Simulation summary

According to r2SCAN, the recoil ejection of TiF from the surface of initially bare TiN(100), then modified (N replaced by 3 F: 1.4 per nm²) (kick along the outward normal to the group TiF as a whole, which has 4 Ti-N and 1 Ti-F bonds to the surface and whose Ti lies 1.79 Å below the highest atom, 0.71 nm² cell at 0 K) has an average Bader charge on the bonded N neighbours prior to recoil of -1.71 e.
According to ωB97M-V/C-PCM//B3LYP-D4, the aqueous cleavage of the Si-N bond of Si(OH)3-NHSi(NH2)3 (a cluster model of silicon nitride) by HF2⁻ (3 further explicit waters, etchant at 1 mol/L, associative path) (remark: this method missed its lab check; the vibrations don't confirm a saddle) has a ΔG of TS2 vs. separated reactants (Si–N cleavage, 25 °C) of 14.5 kJ/mol.
According to r2SCAN, an O atom (bonded to 4 Zn; 3.61 Å from the defect) at interstitial H (charge -1; as H on metal; nearest metals Zn at 1.7 Å, Zn at 2.0 Å, In at 2.0 Å, In at 2.8 Å and Zn at 3.3 Å) in amorphous In-Zn oxide (In:Zn = 1:2) (remark: not checked against measurements; a learned potential made the glass; it may ionize in a larger cell; usually not the lowest form at this charge; without the cell's charged background, about 0.2 eV higher per unit of positive charge; with the core hole its sign may differ) has an O 1s binding energy shift in the initial-state approximation, relative to the O mean in the pristine film of 0.26 eV and an initial-state O 1s core-level binding energy shift relative to the same atom in the defect-free structure of -0.14 eV.
At the BEEF-vdW on rev-vdW-DF2 geometries level, an ordered monolayer of the carboxylic acid C7H6O2 (R-COOH → RCOO* + H*, R = phenyl, H* on a surface anion) on pristine RuO₂(110) (remark: not checked against measurements; r2SCAN+rVV10's magnetism here may be an artefact; a small difference, which magnifies errors; at one density or more, without spin, though the layer may be magnetic) shows an incremental reaction energy per added molecule (2.55 → 3.40 nm⁻², negative if exothermic) of -1.1 eV.